DFT results

Within r²SCAN+D3(BJ), Al substituting for Ga in Au2GaSn2 (space group Cmc21) (1 in 6) is found to have an electronic density of states near the Fermi level (within about 0.4 eV) of 0.267 states/eV per atom.

A Ta_Nb center in NbMo2CrC2 (niobium molybdenum chromium carbide) (space group P3m1) (1 in 4) was studied in LDA (remark: doubtful: the average over energy may be far from the value at the Fermi level itself, and can even change the other way), where its electronic density of states near the Fermi level (within about 0.4 eV) equals 0.598 states/eV per atom.